DFT results

the PbI₂(0001)/SnO₂(100) interface was studied in r2SCAN+rVV10 with HSE06 band edges (remark: this method missed its lab check), where its conduction offset (film less substrate) equals 1.75 eV.

Within r2SCAN with HSE06 band edges, Moᵢ in scheelite-type MoSrO₄ (in the growth that favours it most) (remark: further charges may be stable) is found to have a formation energy with Fermi level at valence band top (charge +1) of -1.02 eV.

MnSc₂GeSi (space group C2/m) was studied in r2SCAN + SOC, where its orbital moments (spins along b, Mn) equals 0.013 μB and its orbital moments (spins along [0.83 0 1], Mn) equals 0.010 μB.

AlAu₄Y₂ (space group R-3m) was studied in r²SCAN, where its field gradient Vzz (Y) equals 0.06 ×10²¹ V/m².

Within r²SCAN, IrCoBaAs₂ (space group I-4m2) is found to have a quadrupole coupling size (Co) of 3.49 MHz, a highest NQR line (Co) of 0.745 MHz, a field gradient Vzz (Ir) of 7.93 ×10²¹ V/m², a field gradient's asymmetry (Ir) of 0.01, a quadrupole coupling size (Ir) of 156 MHz and a highest NQR line (Ir) of 78.2 MHz.

Within r²SCAN, IrMg₂Y (space group Cmcm) is found to have a field gradient Vzz (Ir) of 15.0 ×10²¹ V/m², a field gradient's asymmetry (Ir) of 0.82, a quadrupole coupling size (Ir) of 296 MHz and a highest NQR line (Ir) of 164 MHz.

Ba8Ag5Au (space group I-4) was studied in r²SCAN, where its field gradient Vzz (Au) equals -23.0 ×10²¹ V/m², its field gradient's asymmetry (Au) equals 0.00, its quadrupole coupling size (Au) equals 304 MHz and its highest NQR line (Au) equals 152 MHz.

Within r2SCAN with HSE06 band edges, Nᵢ in ordered Ga₀.₂₅Al₀.₇₅N (space group Cm) is found to have a transition level above valence band (+3/+2) of 0.26 eV.

Within r2SCAN + SOC, 1T-HfS2 (space group P-3m1) (remark: The undoped crystal's own electrons and holes change the coefficient by 10 μV/K or more up to 10¹⁸ per cm³ at 900 K, and the second set's often at heavier doping and lower temperature too. Those values hang on the gap, and on giving electrons and holes the same relaxation time. r2SCAN usually makes a gap too narrow. HSE06 gives these bands a gap of 1.84 eV) is found to have a undoped Seebeck coefficient (600 K) of -164 μV/K.

FeZrSi (space group Pnma) was studied in r2SCAN + SOC, where its magnetic anisotropy constant equals 0.44 MJ/m³, its magnetic anisotropy energy equals 0.13 meV per magnetic atom, its magnetic anisotropy field equals 2.2 T, its magnetic hardness parameter equals 1.46 and its bound on the energy product equals 52 kJ/m³.

Ce_Mg in Sn₂MgO₅ (space group Cmcm) (in the growth that favours it most) was studied in r2SCAN with HSE06 band edges (remark: further charges may be stable), where its formation energy with Fermi level in mid gap equals -0.30 eV.

ZnAuPd₆ (space group P4/mmm) was studied in r²SCAN, where its field gradient Vzz (Au) equals 0.68 ×10²¹ V/m², its field gradient's asymmetry (Au) equals 0.00, its quadrupole coupling size (Au) equals 9.00 MHz and its highest NQR line (Au) equals 4.50 MHz.

Within r2SCAN+rVV10, α-HIO₃ is found to have a rms displacement at 298 K (H, a) of 0.175 Å, a rms displacement at 298 K (H, b) of 0.134 Å, a rms displacement at 298 K (H, c) of 0.191 Å, a rms displacement at 298 K (I, a) of 0.092 Å, a rms displacement at 298 K (I, b) of 0.094 Å and a rms displacement at 298 K (I, c) of 0.086 Å.

Oᵢ in Zn₃CaO₄ (space group Cm) (in the growth that favours it most) was studied in r2SCAN with HSE06 band edges (remark: further charges may be stable), where its formation energy with Fermi level at valence band top (charge +1) equals 0.69 eV.

inverse spinel Fe₂NiO₄ (space group Imma) was studied in r²SCAN, where its Curie temperature equals 779 K, its mean field temperature equals 1040 K, its Curie Weiss temperature equals -1080 K, its magnon bandwidth equals 162 meV, its spin wave stiffness equals 1330 meV Å² and its exchange stiffness equals 15 pJ/m. Measurements on Fe2NiO4 (trevorite, Fd-3m) find a Curie temperature of 585 °C.

Within r2SCAN + SOC, Cu₂Pd₈V (space group C2/m) is found to have an orbital moments (spins along [0.60 0 1], V) of 0.013 μB and an orbital moments (spins along b, V) of 0.027 μB.

Mn on Sr's site in Sr3B2S6 (space group C2/c) (site 8f at 0.16 0.49 0.59, in the growth that favours it most) was studied in r2SCAN with HSE06 band edges, where its formation energy with Fermi level in mid gap equals 1.21 eV.

Within r²SCAN, LiCaSnN (space group I4mm) is found to have a daylight through a 10 nm film of 58 %.

C on O's site in KScO2 (space group R-3m) (in the growth that favours it most) was studied in r2SCAN with HSE06 band edges (remark: further charges may be stable), where its formation energy with Fermi level at valence band top (charge +3) equals -2.59 eV and its formation energy with Fermi level at valence band top (charge +2) equals 0.12 eV.

CuHPO4 (space group R-3) (at 300 K) was studied in r²SCAN, where its median free path (heat carriers) equals 39 nm.

FeRh2Ir (space group I4/mmm) was studied in r²SCAN, where its quadrupole coupling size (Ir) equals 68.4 MHz and its highest NQR line (Ir) equals 34.8 MHz.

Within r²SCAN, the Mössbauer signal from 197Au nuclei in Au₂Ag₃Sr (space group P6/mmm) is found to have a quadrupole splitting (Au) of -2.43 mm/s, a field gradient Vzz (Au) of -22.9 ×10²¹ V/m² and a field gradient's asymmetry (Au) of 0.00.

a TaN(10-10) (P-62m)/Ba₂ZnO₃(010) junction was studied in r2SCAN+rVV10 (remark: this method failed a lab check: work of separation), where its work of separation equals 1.61 J/m².

Within r²SCAN, Zr on Ga's site next to a vacancy of O in β-Ga2O3 (space group C2/m) is found to have a binding energy (positive if they attract) (Zr_Ga(+1) + v_O(0) → Zr_Ga–v_O(+1)) of -0.49 eV.